First-principles data

SevenNet-0 (machine-learned potential) run on Cd2Fe3Si [#166] finished: bulk modulus = 110 GPa
rVV10 run on Ti2MoS5Se [#8] finished: bulk modulus = 50 GPa
DFT (PBEsol) run on Zr3NbV4Ge4 [I4mm] finished: bulk modulus = 170 GPa
DFT (PBEsol) run on Be2ZnCdSe4 [#82] finished: bulk modulus = 68 GPa
MACE-MPA-0 (machine-learned potential) run on YHfIrZn [#216] finished: bulk modulus = 118 GPa
GFN1-xTB (tight binding) run on ZrWS4 [Cm] (remark: doubtful: it relaxed to a cell whose proportions differ from the given one's by over 8%) finished: bulk modulus = 54 GPa
DFT (r2SCAN) run on Cd4SSe2Te [P-4m2] finished: bulk modulus = 51 GPa
DFT (PBEsol) run on Bi3O4Br [#123] finished: bulk modulus = 68 GPa
PET-OMat-S (machine-learned potential) run on ZrPdPt7 [#42] finished: bulk modulus = 219 GPa
Stillinger-Weber (force field) run on Cd4Zn3S6Se [#160] finished: bulk modulus = 74 GPa
MACE-MPA-0 (machine-learned potential) run on ScZnAsO [#166] finished: bulk modulus = 94 GPa
DFT (PBEsol) run on NaMgHgSb [#216] finished: bulk modulus = 41 GPa
SOGGA run on MgGa2S4 [#111] finished: bulk modulus = 48 GPa
PET-OMat-S (machine-learned potential) run on CoBiS [#31] finished: bulk modulus = 103 GPa
SevenNet-l3i5 (machine-learned potential) run on PbRhF6 [#148] finished: bulk modulus = 18 GPa
MACE-MPA-0 (machine-learned potential) run on Nb5Mn [Cmmm] finished: bulk modulus = 171 GPa
MACE-MPA-0 (machine-learned potential) run on Lu4N2O3 [C2/m] finished: bulk modulus = 139 GPa
PET-OMAD-S (machine-learned potential) run on In2Ga5Sb7 [#160] finished: bulk modulus = 45 GPa
SevenNet-0+D3(BJ) (machine-learned potential) run on In2Ga2TeSe2S [#8] finished: bulk modulus = 25 GPa
hybrid DFT (HSE06) run on Zn5InTe [#123] finished: bulk modulus = 51 GPa
hybrid DFT (HSE06) run on YRhH6 [R-3m] finished: bulk modulus = 81 GPa
rVV10 run on CaCsSCl [#160] finished: bulk modulus = 31 GPa
SevenNet-l3i5 (machine-learned potential) run on Hf3TiCN3 [Pm-3m] finished: bulk modulus = 274 GPa
PET-OMat-S (machine-learned potential) run on In4Ga3AlAs8 [#115] finished: bulk modulus = 53 GPa